## amorphous InGaZnO4 with 6.9 OH per nm², Sn atom (in C8H25N4Sn; bonded to 4 N, and to O of the surface) of reacted Sn(NMe2)4 (turned into C8H25N4Sn (with H from the slab, on Ga and O)), coverage 0.86 per nm²
PBEsol ΔSCF on r2SCAN+rVV10 geometries results
remark: not checked against measurements; one small patch, and a learned potential made the glass; the surface is metastable, as it has a lower form; other products may be lower
core-level Sn 3d5/2 binding-energy shift (relative to Sn bonded to 4 N in gaseous Sn(NMe2)4): 0.30 eV

## amorphous SiO2 surface with Si-CH3 species at an areal density of 4.1 nm⁻², Sn atom (in a molecule with no bond to the surface; bonded to 4 N) of intact adsorbed Sn(NMe2)4, surface concentration Γ = 0.69 nm⁻²
r2SCAN ΔSCF on r2SCAN+rVV10 geometries results
remark: not checked against measurements; one small patch, and a learned potential made the glass
core-level Sn 3d5/2 binding-energy shift (relative to Sn bonded to 4 N in gaseous Sn(NMe2)4): -0.58 eV
initial-state part of the Sn 3d5/2 shift (relative to Sn bonded to 4 N in gaseous Sn(NMe2)4): -0.03 eV
final-state (screening) part of the Sn 3d5/2 shift (relative to Sn bonded to 4 N in gaseous Sn(NMe2)4): -0.55 eV